| crystal | space group | functional | result |
|---|---|---|---|
| Li3RhH4 | Cmcm | DFT-r2SCAN | VB1–VB2 splitting 0.00 eV |
| U3RhCs2O12 | R-3m, No. 166 | DFT-r2SCAN | avg. Bader vol. (Cs) 39.8 Å^3; avg. Bader vol. (Rh) 10.7 Å^3; avg. Bader vol. (U) 14.3 Å^3; avg. Bader vol. (O) 15.7 Å^3 |